Computed values

1. delafossite YCuO2 (R-3m), Pb substituting for Cu, 1 in 7: LAK (remark: doubtful: it includes the strain energy of another functional's geometry) ΔE_sub 1.61 eV
2. RuIr (10-10) surface (#164), t_film = 7.0 Å: DFT (PBE) (remark: doubtful: it includes the strain energy of another functional's geometry) surface energy σ 3.02 J/m²
3. Li4PdCdIn2 (#160), neutral Cd vacancy (VCd), calculated in a cell of 32 atoms: DFT (PBE) mean outward displacement of first-shell atoms from the defect site -0.030 Å, maximum atomic displacement in the host lattice 0.181 Å
4. HfZr3Pt4Ge4 (#215): DFT (PBE) hole effective mass mh* harmonically averaged over directions 0.376 mₑ
5. Sn2Sb2SeTe4 (010) surface (#8), t_film = 12.2 Å: DFT (PBEsol) surface energy σ 0.23 J/m²
6. SnSi2GeO8 (#2): PBE0@PBE calculated band gap 5.26 eV
7. WMo3S6Se2 (#187), neutral antisite S on the Mo sublattice (SMo) (site 2 of 2), calculated in a cell of 36 atoms: DFT (PBE) total magnetization of the cell 0.069 Bohr magnetons, largest on-site spin moment 0.032 Bohr magnetons
8. ordered SnS0.5Se0.5, freestanding sheet: HSE06 hybrid DFT calculated band gap 1.54 eV
9. Ba4ZnCd3O4Se4 (#6): DFT-LDA (remark: doubtful: it includes the strain energy of another functional's geometry) formation energy referenced to the Pm phases of BaZnOSe and BaCdOSe 3.461 meV per atom
10. InTe, sheet: r2SCAN meta-GGA VBM depth below vacuum 5.65 eV
11. h-MgO (P63/mmc), (0001) surface, 6.3 Å film: DFT (PBE) VBM depth below vacuum 5.54 eV [experimental value: MgO (Fm-3m): ionisation energy = 6.7 eV (MIES)]
12. Al2CTe (#160), neutral Al vacancy (VAl) (4-fold site), supercell size: 28 atoms, reference: pure elements: MS2 (remark: doubtful: it includes the strain energy of another functional's geometry) energy of formation 1.90 eV
13. molybdenum monocarbide (110) surface (#216), t_film = 6.6 Å: DFT (PBEsol) electron work function 5.09 eV [experimental value: MoC (phase not stated): work function = 3.8 eV]
14. zirconium nitride (10-10) surface (#194), t_film = 11.0 Å: DFT-LDA electron work function 3.84 eV [experimental value: ZrN (Fm-3m): work function = 3.9 eV]
15. Cd4ZnHgTe6 (#6): DFT (PBEsol) hole effective mass mh* harmonically averaged over directions 0.098 mₑ, formation energy referenced to the Pm phases of Cd2HgTe3 and Cd2ZnTe3 2.355 meV per atom
16. B2 PdCu (110) surface, t_film = 10.7 Å: WC (remark: doubtful) D(E) averaged from about 0.2 eV below to about 0.2 eV above EF 0.764 states/eV per atom